Computed values

amorphous 75.4Al2O3·24.6MgO was studied in r2SCAN+rVV10 (remark: a learned potential made the glass), where its density equals 3.14 g/cm³.